Simulation summary

Compound  Case  Method  Remark  Transition level above valence band of bixbyite In2O3 (+6/+5) [eV]
H-decorated C_O defect in the near-interface region of a-Al2O3 on bixbyite In2O3(001)  0.4 Å from interface 1 on the amorphous Al2O3 side  HSE  one site in one model; a metastable level; the passivant doesn't stay bonded at the defect; includes a wider rearrangement of the stack; an unsure charge correction; its depth differs with its charge; this method missed its lab check  0.76